cubic Co3RhSi8 [Pm-3m, #221] was studied in r²SCAN, where its electronic density of states near the Fermi level (within about 0.4 eV) equals 0.302 states/eV per atom, its highest zone-center phonon frequency of the computed cell equals 448.4 1/cm and its alloy formation enthalpy from the Fm-3m parent compounds CoSi2 and RhSi2 equals 5.423 meV atom⁻¹.
trigonal Ta2TiCo9 [P-3m1, #164] was studied in mBEEF, where its electronic density of states near the Fermi level (within about 0.4 eV) equals 0.721 states/eV per atom.
tetragonal HfTaGe [I4/mmm, #139] was studied in rev-vdW-DF2, where its electronic density of states near the Fermi level (within about 0.4 eV) equals 0.479 states/eV per atom.
tetragonal Sc2ZrTiAu8 [I4/mmm, #139] was studied in rMS-RPBEl, where its electronic density of states near the Fermi level (within about 0.4 eV) equals 0.364 states/eV per atom, its spin polarisation near the Fermi level equals 20.10 % and its maximum atom-resolved spin moment equals 0.735 Bohr magnetons.